{"formula": "TaCoNi₂Al₄", "sg": "P4/mmm, No. 123", "xc": "PET-OMat-S (machine-learned potential)", "arithmetic mean of the Voigt and Reuss shear moduli [GPa]": 66.82, "Hill-averaged Young's modulus [GPa]": 174.2, "elastic stiffness constant C11 [GPa]": 245.7, "elastic stiffness constant C12 [GPa]": 86.82, "elastic stiffness constant C13 [GPa]": 119.0, "elastic stiffness constant C33 [GPa]": 190.2}
{"formula": "Nb₆V", "sg": "R3̄, No. 148", "xc": "PET-OMAD-S (machine-learned potential)", "arithmetic mean of the Voigt and Reuss shear moduli [GPa]": 20.87, "Hill-averaged Young's modulus [GPa]": 59.80, "elastic stiffness constant C11 [GPa]": 173.9, "elastic stiffness constant C12 [GPa]": 131.4, "elastic stiffness constant C13 [GPa]": 140.2, "elastic stiffness constant C33 [GPa]": 165.2}